{"formula": "amorphous InGaZnO4 with a low mass density of 5.24 g cm⁻³", "case": "Zn atom (neighbours O at 1.89, 1.92 and 1.92 Å; H at 1.68 Å; nearest metal Ga at 2.82 Å; 1.68 Å from the defect) at an O vacancy holding two H (charge +1; as two H on metals; the missing O was bonded to 2 In and 2 Zn; nearest metals In at 2.0 Å, In at 2.2 Å, Zn at 2.2 Å, Zn at 2.3 Å and Ga at 3.4 Å)", "xc": "LAK on r²SCAN geometries", "remark": "a learned potential made the glass; this form is never the stable one in HSE06", "site-projected s spin magnetisation (PAW sphere) [electrons]": -0.009, "p-orbital spin population in the atom's PAW sphere [electrons]": 0.013, "d spin density integrated over the atom's PAW sphere [electrons]": 0.091}